We ran DFT (LDA) on CdO6SnW (#102) and found that its hole mass (harmonic mean over directions) is 2.021 m_e.
When AsCdCs2MgSb (#24) is calculated with mBEEF, the hole mass (harmonic mean over directions) is 0.483 m_e and the energy of mixing from Cs2MgCdAs2 and Cs2MgCdSb2 in the P-4m2 structure is 8.485 meV/atom.
When CoAsTe (P213) is calculated with DFT (LDA), the hole mass (harmonic mean over directions) is 0.333 m_e.
We ran SG4 on MgO4SnZn2 (#8) (remark: doubtful) and found that its hole mass (harmonic mean over directions) is 2.128 m_e.
We ran OFR2 on Ba2Hf2O8Zr (#12) (remark: doubtful) and found that its hole mass (harmonic mean over directions) is 3.141 m_e.
We ran rVV10 on a sheet of Br6CaPb2 (#12) (number of layers: 1) and found that its hole mass (harmonic mean over directions) is 1.645 m_e.
When CdMgSe2 (#115) is calculated with DFT (r2SCAN), the hole mass (harmonic mean over directions) is 0.420 m_e and the energy of mixing from CdSe and MgSe in the F-43m structure is 1.733 meV/atom.
We ran DFT (PBEsol) on KLiO6Ta2 (#146) (remark: doubtful) and found that its hole mass (harmonic mean over directions) is 2.227 m_e.